BEEF-vdW run on Sc4CSe2S (I-4m2) (remark: doubtful: the cell and its end members may not have kept one structure) finished: ΔH_mix relative to Sc4CS3 (I4/mmm) and Sc4CSe3 (I4/mmm) = 9.038 meV per atom